DFT results

Ba6BrI3S2 (space group C2/m, #12); r2SCAN+rVV10; states at the Fermi level: 0.48 per eV per atom
Sr3CuAg (space group C2/m); r2SCAN meta-GGA; states at the Fermi level: 0.68 per eV per atom
Au3Si2Sr (space group C2/m, #12); r2SCAN meta-GGA; states at the Fermi level: 0.37 per eV per atom
S3SbSc4 (space group P6_3/mmc, #194); r2SCAN meta-GGA; states at the Fermi level: 0.55 per eV per atom
Ir5PdS8 (space group F-43m, #216); r2SCAN meta-GGA; states at the Fermi level: 0.47 per eV per atom
Bi4In4Sr3 (space group Immm, #71); r2SCAN+rVV10; states at the Fermi level: 0.26 per eV per atom
BiP2Sc6Se3 (space group C2/m, #12); r2SCAN meta-GGA; states at the Fermi level: 0.37 per eV per atom
Hf4BiSbP2 (space group P-6m2); r2SCAN meta-GGA; states at the Fermi level: 0.22 per eV per atom
In5Ni2Sc4 (space group P2/m, #10); r2SCAN meta-GGA; states at the Fermi level: 0.55 per eV per atom
FeMnO4 (space group P2/c, #13); r2SCAN+U; states at the Fermi level: 0.23 per eV per atom
Fe5P3Th (space group Pnma, #62); r2SCAN meta-GGA; states at the Fermi level: 0.49 per eV per atom
B2Rh5TiY2 (space group P4/mbm, #127); r2SCAN meta-GGA; states at the Fermi level: 0.26 per eV per atom
CaLa (space group Pmmn, #59); r2SCAN meta-GGA; states at the Fermi level: 0.84 per eV per atom
Mg4PtAu2 (space group R-3m); r2SCAN meta-GGA; states at the Fermi level: 0.30 per eV per atom
CuF6Zn (space group P-31c, #163); r2SCAN meta-GGA; states at the Fermi level: 0.26 per eV per atom
MoTa4V (space group P4/mmm, #123); r2SCAN meta-GGA; states at the Fermi level: 1.02 per eV per atom
Ni2Te2Y5 (space group Cmcm, #63); r2SCAN+rVV10; states at the Fermi level: 0.81 per eV per atom
IrTi2Zn5 (space group Pbam, #55); r2SCAN meta-GGA; states at the Fermi level: 0.50 per eV per atom
GdCoC (space group P42/mmc); r2SCAN meta-GGA; states at the Fermi level: 0.49 per eV per atom
Zr4Ti2Ga3C3 (space group C2/c); r2SCAN meta-GGA; states at the Fermi level: 0.42 per eV per atom
GeNi6Zn5 (space group Cmmm, #65); r2SCAN meta-GGA; states at the Fermi level: 0.51 per eV per atom
Al3IrRh2 (space group P4/mmm, #123); r2SCAN meta-GGA; states at the Fermi level: 0.21 per eV per atom
Al2Ga9Zn (space group P4/mmm, #123); r2SCAN meta-GGA; states at the Fermi level: 0.39 per eV per atom
Ba3Mg7In4 (space group C2/m); r2SCAN meta-GGA; states at the Fermi level: 0.53 per eV per atom